First-principles data

atomic N adsorbed on Mo(110) precovered with 4.5 N(CH3)2 per nm² (1.12 nm² cell) was studied in rev-vdW-DF2, where its shortest bond from adsorbate N to surface Mo equals 1.96 Å.